According to r²SCAN, intermetallic Sr₃Pd₂Al (space group #14) has a worst-axis resistivity scaling figure of merit ρ0 × λ of 42.9 ×10⁻¹⁶ Ω m².
At the r2SCAN+U level, silver zinc iron fluoride (AgZnFeF₆) (space group #163) shows a θCW of -7.9 K.
According to r²SCAN, barium indium hafnium oxide (Ba₂InHfO₆) (space group #225) has an occupation n_5p per Ba atom of 5.9, a Ba 5p-band center vs. EF (occupied states) of -10.50 eV, an occupation n_5s per In atom of 0.5, an In 5s-band center vs. EF (occupied states) of -4.92 eV, an occupation n_5p per In atom of 0.7 and an In 5p-band center vs. EF (occupied states) of -3.01 eV.
According to r²SCAN, Sc5Zn2Sb (space group I4/mcm) has a magnitude of the Sb quadrupole coupling constant of 65.2 MHz and a highest zero-field quadrupole resonance frequency of the Sb nuclei of 19.6 MHz.